DFT results

r2SCAN run on kappa-phase CoW4Hf9 finished: ωp,mid/ωp,max (principal values) = 0.66, solar absorptance of a flat surface = 40 %, daylight transmittance at a film thickness of 200 nm = 0.00 %, localised surface plasmon Q factor (−ε1/ε2) for 555 nm light = 0.00, reflectance at 555 nm = 54 %, reflectivity difference ΔR between polarisations at λ = 555 nm = 3 points